Simulation summary

## tetragonal InAg3LiBa2Ge3 (No. 115)
DFT (PBEsol) results
formation energy: -0.34 eV per atom

## Hf3Cr2N5 (I4/mmm)
r2SCAN+rVV10 results
formation energy: -1.53 eV per atom

## tetragonal Ga2YLa (No. 123)
HSE06 hybrid DFT results
remark: doubtful: it includes the strain energy of another functional's geometry
formation energy: -0.66 eV per atom

## orthorhombic LuFeO3 (Pnma)
optPBE-vdW results
remark: doubtful: it includes the strain energy of another functional's geometry
formation energy: -2.58 eV per atom

## tetragonal Al4PtNiIr4Mn2Hf4 (No. 121)
DFT-LDA results
remark: doubtful: it includes the strain energy of another functional's geometry
formation energy: -0.81 eV per atom

## Pt3PdSe8 (R-3m)
rVV10 results
formation energy: -0.30 eV per atom

## monoclinic Co7V3 (No. 12)
MACE-MPA-0 (machine-learned potential) results
formation energy: -0.14 eV per atom

## trigonal Al2CrV3C2 (No. 156)
HSE06 hybrid DFT results
remark: doubtful: it includes the strain energy of another functional's geometry
formation energy: -0.40 eV per atom

## monoclinic SnCuPd4 (No. 12)
r2SCAN+SOC results
remark: doubtful: it includes the strain energy of another functional's geometry
formation energy: -0.33 eV per atom

## orthorhombic Sn2CuNiPd4 (No. 47)
DFT-LDA results
remark: doubtful: it includes the strain energy of another functional's geometry
formation energy: -0.34 eV per atom

## HfPd8Al2 (Immm)
HSE06 hybrid DFT results
remark: doubtful: it includes the strain energy of another functional's geometry
formation energy: -0.90 eV per atom

## orthorhombic TiHfSi (No. 62)
r2SCAN+SOC results
remark: doubtful: it includes the strain energy of another functional's geometry
formation energy: -0.75 eV per atom

## monoclinic VNbTa2Zr4Ge4 (No. 12)
MS-PBEl results
remark: doubtful: it includes the strain energy of another functional's geometry
formation energy: -0.74 eV per atom

## Tl2HgSnTe4 (I-42m)
SCAN results
remark: doubtful: it includes the strain energy of another functional's geometry
formation energy: -0.23 eV per atom

## hexagonal Ca5SrSe6 (No. 189)
MACE-MPA-0 (machine-learned potential) results
formation energy: -1.91 eV per atom

## Na3GaH6 (Fm-3m)
DFT (PBEsol) results
formation energy: -0.04 eV per atom

## monoclinic Ga3AlS4Se2 (No. 8)
PET-OMat-S (machine-learned potential) results
formation energy: -0.74 eV per atom

## Pd2Au3Sn2 (C2/m)
DFT-LDA results
remark: doubtful: it includes the strain energy of another functional's geometry
formation energy: -0.23 eV per atom

## trigonal SnCu2P2 (No. 164)
optPBE-vdW results
remark: doubtful: it includes the strain energy of another functional's geometry
formation energy: 0.03 eV per atom

## rhombohedral AgW6 (No. 148)
TM results
remark: doubtful: it includes the strain energy of another functional's geometry
formation energy: 0.28 eV per atom

## Y3ScAl4 (Im-3m)
DFT (PBEsol) results
formation energy: -0.42 eV per atom

## monoclinic BiNi2SbP2 (No. 4)
PET-OMat-S (machine-learned potential) results
formation energy: -0.17 eV per atom

## Ti3MnCo4 (Im-3m)
PET-OMat-S (machine-learned potential) results
formation energy: -0.35 eV per atom

## cubic Sn4Pd5Ag3Zr4 (No. 215)
DFT (PBEsol) results
formation energy: -0.54 eV per atom

## La4TeSe2S5 (P1)
r2SCAN meta-GGA results
formation energy: -2.01 eV per atom

## monoclinic MnZrHfSi2 (No. 12)
DFT (PBEsol) results
formation energy: -0.84 eV per atom

## monoclinic HgK2SeTe (No. 11)
DFT-LDA results
remark: doubtful: it includes the strain energy of another functional's geometry
formation energy: -0.76 eV per atom

## cubic Zn4Ni4Co4ZrHf3 (No. 215)
r2SCAN+rVV10 results
formation energy: -0.29 eV per atom

## monoclinic HfSc2SiO7 (No. 8)
WC results
remark: doubtful: it includes the strain energy of another functional's geometry
formation energy: -3.35 eV per atom

## monoclinic Nb4Ta2CN5 (No. 12)
DFT (PBEsol) results
formation energy: -1.20 eV per atom

## trigonal AlB3P2As2 (No. 156)
OFR2 results
remark: doubtful: it includes the strain energy of another functional's geometry
formation energy: -0.13 eV per atom

## trigonal Hf2Sc7 (No. 162)
DFT-LDA results
remark: doubtful: it includes the strain energy of another functional's geometry
formation energy: 0.09 eV per atom